Simulation summary

Al2O3 on As-terminated In0.5Ga0.5As(001), Ga atom (bonded to 3 As at 2.57 to 2.81 Å; 2.7 Å from the defect's centre; 2.4 Å into the In0.5Ga0.5As from the interface) at O on As's site with added H (charge 0; 4.4 Å into the In0.5Ga0.5As from the interface) in a stack by PBEsol ΔSCF on HSE06 geometries (remark: atoms' shifts narrowly missed their lab check; one small model of the interface; the alloy is an ordered stand-in) -> ΔEB(Ga 2p) relative to the same atom in the defect-free system -0.68 eV, Ga 2p binding-energy shift excluding final-state screening, vs. the same atom with no defect -0.84 eV, final-state (screening) contribution to the Ga 2p binding energy shift relative to the same atom in the defect-free structure 0.16 eV
amorphous InGaZnO4 of low density (4.75 g/cm³), Ga atom (neighbours O at 1.83, 1.85 and 1.86 Å; H at 1.60 Å; nearest metal Zn at 3.12 Å; 1.6 Å from the defect) at an O vacancy holding one H (charge +1; as H on metal; the missing O was bonded to 2 In, 1 Ga and 1 Zn; nearest metals Zn at 2.1 Å, Ga at 2.2 Å, In at 2.6 Å, In at 2.7 Å and Ga at 3.3 Å) by HSE06 ΔSCF on r²SCAN geometries (remark: not checked against measurements; a learned potential made the glass; without the cell's charged background, about 0.2 eV higher per unit of positive charge) -> Ga 2p core-level shift (CLS) from the mean Ga binding energy in the pristine film -0.09 eV
amorphous Ga2O3, Ga atom (with a share of the trapped electrons; neighbours O at 1.89, 1.92 and 2.08 Å; nearest metal Ga at 2.54 Å; 1.28 Å from the defect) at an O vacancy holding one H (charge -1; as H on metal; the missing O was bonded to 3 Ga; nearest metals Ga at 1.3 Å, Ga at 1.6 Å, Ga at 2.6 Å, Ga at 3.5 Å and Ga at 3.5 Å) by HSE06 ΔSCF on r²SCAN geometries (remark: not checked against measurements; a learned potential made the glass; metals trap two of the electrons, and in HSE06 such forms are almost never as stable as charge +1; without the cell's charged background, about 0.2 eV higher per unit of positive charge) -> Ga 2p core-level shift (CLS) from the mean Ga binding energy in the pristine film -0.42 eV
amorphous In-Ga-Zn oxide (In:Ga:Zn = 4:2:3), Ga atom (with a share of the trapped electrons; neighbours O at 1.88, 1.89 and 1.95 Å; nearest metal Ga at 2.77 Å; 1.53 Å from the defect) at an O vacancy (charge 0; the missing O was bonded to 2 In and 2 Ga; nearest metals Ga at 1.5 Å, Ga at 1.9 Å, In at 2.4 Å, In at 2.5 Å and Zn at 3.5 Å) by HSE06 ΔSCF on r²SCAN geometries (remark: not checked against measurements; a learned potential made the glass; it may ionize in a larger cell) -> Ga 2p core-level shift (CLS) from the mean Ga binding energy in the pristine film -0.65 eV
amorphous mixed oxide of indium, gallium and zinc in the atomic proportions 1:2:1, Ga atom (neighbours O at 1.82, 1.85, 1.88 and 1.91 Å; nearest metal Ga at 2.74 Å), sample 1, generated by quenching, no defect introduced by HSE06 ΔSCF on r²SCAN geometries (remark: not checked against measurements; a learned potential made the glass) -> Ga 2p core-level shift (CLS) from the mean Ga binding energy in the pristine film 0.08 eV
hexagonal GaN, complex of P on the N site and the Ga self-interstitial, charge +3, atom: Ga with 3 N at 1.96 to 1.98 Å, 1 P at 2.42 Å and 6 Ga at 2.43 to 2.62 Å, part of the defect by r²SCAN ΔSCF (remark: such values missed their lab check, which had only other elements) -> Ga 2p BE shift vs. pristine crystal 2.63 eV, initial-state component of the gallium 2p XPS chemical shift, referenced to the defect-free host 3.04 eV, screening contribution to the Ga 2p binding-energy shift with respect to the pristine crystal -0.41 eV
SiO2 on the polar faces of GaN, Ga atom (bonded to 3 N at 1.85 to 1.87 Å; 2.3 Å from the defect's centre; 1.2 Å into the GaN from the interface at the Ga face (0001) of GaN) at a Ga dangling bond (backed by three N) with added H (charge +2; 1.1 Å into the amorphous SiO2 from the interface at the Ga face (0001) of GaN) in a stack by HSE06 ΔSCF (remark: atoms' shifts narrowly missed their lab check; one small model of the interface; the passivant doesn't stay bonded at the defect; a bond of the stack has broken; the defect has rebonded away from its first site) -> ΔEB(Ga 2p) relative to the same atom in the defect-free system 2.28 eV
amorphous In-Ga mixed oxide with a molar In-to-Ga ratio of 1:5, nearest metal to an H on metal at an O vacancy holding two H (charge 0) by r²SCAN ΔSCF (remark: not checked against measurements; a learned potential made the glass) -> Ga 2p binding energy minus its mean value in the defect-free film (averaged over 4 Ga sites) -0.47 eV, lowest Ga 2p binding energy shift among 4 Ga sites with respect to the Ga average in the defect-free film -0.63 eV, Ga 2p chemical shift with respect to the average Ga 2p binding energy in the defect-free film, highest of 4 sites where that atom is gallium -0.35 eV, 1σ width of the Ga 2p core-level shift (CLS) distribution for the 4 sites where that species is Ga 0.12 eV
zinc-blende GaAs in F-43m, vacancy of As, charge -1, atom: Ga with 3 As at 2.49 to 2.70 Å and 1 Ga at 2.78 Å, 2.1 Å from the defect by PBEsol ΔSCF on r²SCAN geometries (remark: such values missed their lab check, which had only other elements; one k-point can split like atoms by about 0.3 eV) -> Ga 2p BE shift vs. pristine crystal -0.48 eV
amorphous In-Ga mixed oxide with a molar In-to-Ga ratio of 1:1, Ga atom (with a share of the trapped electrons; neighbours O at 1.87, 1.88 and 2.03 Å; nearest metal In at 2.68 Å; 3.89 Å from the defect) at interstitial H (charge -1; as a hydroxyl; nearest metals Ga at 2.4 Å, Ga at 2.5 Å, Ga at 2.5 Å, Ga at 2.8 Å and In at 2.9 Å) by r²SCAN ΔSCF (remark: not checked against measurements; a learned potential made the glass; it may ionize in a larger cell; metals trap two of the electrons, and in HSE06 such forms are almost never as stable as charge +1; includes a lasting rearrangement of the glass; without the cell's charged background, about 0.2 eV higher per unit of positive charge) -> Ga 2p core-level shift (CLS) from the mean Ga binding energy in the pristine film -1.21 eV
amorphous mixed oxide of indium, gallium and zinc in the atomic proportions 5:1:6, Ga atom (neighbours O at 1.81, 1.82 and 1.84 Å; H at 1.67 Å; nearest metal In at 3.12 Å; 1.66 Å from the defect) at an O vacancy holding two H (charge +2; as one H on metal and a hydroxyl; the missing O was bonded to 2 In and 1 Ga; nearest metals Ga at 1.7 Å, In at 2.1 Å, Zn at 3.2 Å, In at 3.3 Å and Zn at 3.4 Å) by LAK ΔSCF on r²SCAN geometries (remark: not checked against measurements; a learned potential made the glass; without the cell's charged background, about 0.2 eV higher per unit of positive charge) -> Ga 2p core-level shift (CLS) from the mean Ga binding energy in the pristine film 0.35 eV
amorphous Al2O3 on an amorphous In3GaZn2O8 substrate, Ga atom (bonded to 3 O at 1.83 to 1.86 Å and 1 In at 2.71 Å; 1.8 Å from the defect's centre; 1.1 Å into the amorphous In3GaZn2O8 from the interface) at an O vacancy (charge 0; 0.1 Å into the amorphous In3GaZn2O8 from the interface) in a stack by HSE06 ΔSCF (remark: atoms' shifts narrowly missed their lab check; one small model of the interface; not converged with the cell's size) -> gallium 2p binding energy minus its average over the interior of the amorphous In3GaZn2O8 lacking the defect -0.67 eV
amorphous Ga-Zn mixed oxide with a molar Ga-to-Zn ratio of 5:1, Ga atom (with a share of the trapped electrons; neighbours O at 1.90, 1.92 and 1.93 Å; nearest metal Ga at 2.45 Å; 1.87 Å from the defect) at an O vacancy (charge 0; the missing O was bonded to 3 Ga; nearest metals Ga at 1.5 Å, Ga at 1.9 Å, Ga at 2.5 Å, Ga at 3.1 Å and Ga at 3.5 Å) by HSE06 ΔSCF on r²SCAN geometries (remark: not checked against measurements; a learned potential made the glass) -> Ga 2p core-level shift (CLS) from the mean Ga binding energy in the pristine film -0.59 eV
coherently strained Al0.25Ga0.75N on GaN(0001), Ga atom (bonded to 4 N at 1.94 to 1.96 Å; 3.4 Å from the defect's centre; 1.6 Å into the Al0.25Ga0.75N from the interface at the Ga face (0001) of GaN) at interstitial H (charge +1; 2.7 Å into the Al0.25Ga0.75N from the interface at the Ga face (0001) of GaN) in a stack by PBEsol ΔSCF on HSE06 geometries (remark: atoms' shifts narrowly missed their lab check; one small model of the interface; the alloy is an ordered stand-in) -> ΔEB(Ga 2p) relative to the same atom in the defect-free system 0.29 eV, Ga 2p binding-energy shift excluding final-state screening, vs. the same atom with no defect 0.28 eV, final-state (screening) contribution to the Ga 2p binding energy shift relative to the same atom in the defect-free structure 0.01 eV
amorphous Ga-Zn mixed oxide with a molar Ga-to-Zn ratio of 1:2, Ga atom (with a share of the trapped electrons; neighbours O at 1.85, 1.91 and 1.99 Å; nearest metal Ga at 2.42 Å; 1.72 Å from the defect) at an O vacancy (charge 0; the missing O was bonded to 2 Ga and 2 Zn; nearest metals Ga at 1.6 Å, Ga at 1.7 Å, Zn at 2.6 Å, Zn at 2.8 Å and Zn at 3.3 Å) by HSE06 ΔSCF on r²SCAN geometries (remark: not checked against measurements; a learned potential made the glass; includes a lasting rearrangement of the glass) -> Ga 2p core-level shift (CLS) from the mean Ga binding energy in the pristine film -0.24 eV
amorphous In-Ga-Zn oxide (In:Ga:Zn = 2:1:1), Ga atom (neighbours O at 1.84, 1.86, 1.90, 2.06 and 2.23 Å; nearest metal Ga at 2.86 Å), defect-free, quenched sample 1 by LAK ΔSCF on r²SCAN geometries (remark: not checked against measurements; a learned potential made the glass) -> Ga 2p core-level shift (CLS) from the mean Ga binding energy in the pristine film 0.33 eV
amorphous mixed oxide of indium, gallium and zinc in the atomic proportions 2:1:2, Ga atom (with a share of the trapped electrons; neighbours O at 1.88, 1.97, 2.16 and 2.35 Å; nearest metal Zn at 2.65 Å; 1.62 Å from the defect) at an O vacancy (charge 0; the missing O was bonded to 1 In, 1 Ga and 1 Zn; nearest metals Ga at 1.6 Å, Zn at 1.6 Å, In at 2.0 Å, In at 3.5 Å and Ga at 3.6 Å) by r²SCAN ΔSCF (remark: not checked against measurements; a learned potential made the glass) -> Ga 2p core-level shift (CLS) from the mean Ga binding energy in the pristine film -0.37 eV
amorphous In-Ga-Zn oxide (In:Ga:Zn = 1:4:1), Ga atom (neighbours O at 1.83, 1.85, 1.87 and 1.89 Å; nearest metal Zn at 3.06 Å), defect-free, quenched sample 2 by r²SCAN ΔSCF (remark: not checked against measurements; a learned potential made the glass) -> Ga 2p core-level shift (CLS) from the mean Ga binding energy in the pristine film -0.02 eV
amorphous-SiO2/β-Ga2O3(001) stack, Ga atom (bonded to 6 O at 1.89 to 2.12 Å; 1.9 Å into the β-Ga2O3 from the interface) in a stack by HSE06 ΔSCF (remark: atoms' shifts narrowly missed their lab check; one small model of the interface) -> Ga 2p BE shift vs. the mean BE inside β-Ga2O3 0.39 eV
amorphous mixed oxide of indium, gallium and zinc in the atomic proportions 2:3:1, Ga atom (neighbours O at 1.81 and 1.89 Å; H at 1.58 and 1.62 Å; nearest metal Ga at 3.03 Å; 1.58 Å from the defect) at an O vacancy holding two H (charge 0; as two H on metals; the missing O was bonded to 2 In, 1 Ga and 1 Zn; nearest metals In at 1.8 Å, Ga at 2.1 Å, Zn at 2.4 Å, In at 2.4 Å and In at 3.4 Å) by r²SCAN ΔSCF (remark: not checked against measurements; a learned potential made the glass) -> Ga 2p core-level shift (CLS) from the mean Ga binding energy in the pristine film -0.11 eV
amorphous In-Ga mixed oxide with a molar In-to-Ga ratio of 1:2, Ga atom (neighbours O at 1.84, 1.86, 1.88 and 1.89 Å; nearest metal Ga at 3.10 Å), sample 1, generated by quenching, no defect introduced by r²SCAN ΔSCF (remark: not checked against measurements; a learned potential made the glass) -> Ga 2p core-level shift (CLS) from the mean Ga binding energy in the pristine film 0.03 eV
amorphous mixed oxide of indium, gallium and zinc in the atomic proportions 1:3:2, Ga atom (neighbours O at 1.82, 1.83 and 1.83 Å; H at 1.69 Å; nearest metal Zn at 2.98 Å; 1.69 Å from the defect) at an O vacancy holding two H (charge +2; as one H on metal and a hydroxyl; the missing O was bonded to 2 In, 1 Ga and 1 Zn; nearest metals Ga at 1.7 Å, In at 2.2 Å, Zn at 2.6 Å, In at 2.7 Å and Ga at 3.7 Å) by HSE06 ΔSCF on r²SCAN geometries (remark: not checked against measurements; a learned potential made the glass; without the cell's charged background, about 0.2 eV higher per unit of positive charge) -> Ga 2p core-level shift (CLS) from the mean Ga binding energy in the pristine film -0.09 eV
amorphous Ga-Zn mixed oxide with a molar Ga-to-Zn ratio of 1:1, Ga atom (with a share of the trapped electrons; neighbours O at 1.93, 1.94 and 1.95 Å; nearest metal Zn at 2.51 Å; 1.57 Å from the defect) at an O vacancy (charge 0; the missing O was bonded to 2 Ga and 1 Zn; nearest metals Zn at 1.6 Å, Ga at 1.6 Å, Ga at 2.7 Å, Zn at 3.7 Å and Ga at 3.7 Å) by r²SCAN ΔSCF (remark: not checked against measurements; a learned potential made the glass) -> Ga 2p core-level shift (CLS) from the mean Ga binding energy in the pristine film -0.51 eV
amorphous mixed oxide of indium, gallium and zinc in the atomic proportions 1:3:6, metal with a share of the trapped electrons at interstitial H (charge -1; with two electrons trapped on metals) by HSE06 ΔSCF on r²SCAN geometries (remark: not checked against measurements; a learned potential made the glass; without the cell's charged background, about 0.2 eV higher per unit of positive charge; some sites include a lasting rearrangement of the glass; most sites are probably less stable than at charge +1) -> Ga 2p binding energy minus its mean value in the defect-free film (averaged over 5 Ga sites) -0.43 eV, lowest Ga 2p binding energy shift among 5 Ga sites with respect to the Ga average in the defect-free film -0.54 eV, Ga 2p chemical shift with respect to the average Ga 2p binding energy in the defect-free film, highest of 5 sites where that atom is gallium -0.33 eV
amorphous In-Ga-Zn oxide (In:Ga:Zn = 3:1:2), Ga atom (neighbours O at 1.80, 1.84, 1.85 and 1.87 Å; nearest metal Zn at 2.87 Å), defect-free, quenched sample 3 by LAK ΔSCF on r²SCAN geometries (remark: not checked against measurements; a learned potential made the glass) -> Ga 2p core-level shift (CLS) from the mean Ga binding energy in the pristine film -0.26 eV
amorphous mixed oxide of indium, gallium and zinc in the atomic proportions 2:2:1, Ga atom (neighbours O at 1.84, 1.92, 1.95, 2.02 and 2.17 Å; nearest metal Zn at 3.08 Å; 2.49 Å from the defect) at interstitial H (charge +1; as a hydroxyl; nearest metals Ga at 2.5 Å, Zn at 2.6 Å, In at 2.8 Å, In at 2.8 Å and In at 3.0 Å) by LAK ΔSCF on r²SCAN geometries (remark: not checked against measurements; a learned potential made the glass; without the cell's charged background, about 0.2 eV higher per unit of positive charge) -> Ga 2p core-level shift (CLS) from the mean Ga binding energy in the pristine film 0.47 eV
wurtzite AlN in #186, complex of Ga on the Al site and O on the N site, charge +1, atom: Ga with 3 N at 1.90 to 1.91 Å and 1 O at 2.09 Å, part of the defect by HSE06 ΔSCF on r²SCAN geometries (remark: such values missed their lab check, which had only other elements) -> Ga 2p core-level binding energy shift relative to substitutional Ga on the Al site in charge state 0 1.19 eV
amorphous mixed oxide of indium, gallium and zinc in the atomic proportions 10:1:1, Ga atom (neighbours O at 1.83, 1.84, 1.85 and 1.88 Å; nearest metal In at 3.20 Å), sample 4, generated by quenching, no defect introduced by HSE06 ΔSCF on r²SCAN geometries (remark: not checked against measurements; a learned potential made the glass) -> Ga 2p core-level shift (CLS) from the mean Ga binding energy in the pristine film 0.33 eV